Ca2AuIn [P4/mmm] by DFT (r2SCAN) -> shear modulus 23 GPa, Young's modulus 60 GPa
Ti5CuGa3 [P6_3/mcm] by DFT (r2SCAN) -> shear modulus 77 GPa, Young's modulus 191 GPa
As16S17 [P1] by r²SCAN+rVV10 -> shear modulus 3 GPa, Young's modulus 9 GPa
ZrMoMn [Cmcm] by DFT (r2SCAN) -> shear modulus 56 GPa, Young's modulus 149 GPa
Si3Te4 [R-3m] by r²SCAN+D4 -> shear modulus 15 GPa, Young's modulus 40 GPa
Y4Se7 [P-42m] by r²SCAN+rVV10 -> shear modulus 43 GPa, Young's modulus 110 GPa
Ti2VO4 [Fdd2] by r²SCAN+U -> shear modulus 86 GPa, Young's modulus 221 GPa
Hf4CN3 [R-3m] by DFT (r2SCAN) -> shear modulus 182 GPa, Young's modulus 445 GPa
SrCaGe [Pnma] by DFT (r2SCAN) -> shear modulus 24 GPa, Young's modulus 60 GPa
CaAcPt4 [F-43m] by DFT (r2SCAN) -> shear modulus 55 GPa, Young's modulus 146 GPa
CoNi2B [Pnma] by DFT (r2SCAN) -> shear modulus 89 GPa, Young's modulus 237 GPa
LaNi2In2 [C2/m] by DFT (r2SCAN) -> shear modulus 32 GPa, Young's modulus 85 GPa